DFT results

DFT-PBEsol run on Ru, (001) film, about 9 Å thick, with Pt for the outermost Ru finished: density of states within about 0.2 eV of the Fermi level = 1.044 states/eV per atom
DFT-PBEsol run on AgGaSeTe (space group Cc) finished: shortest distance between two atoms = 2.452 Å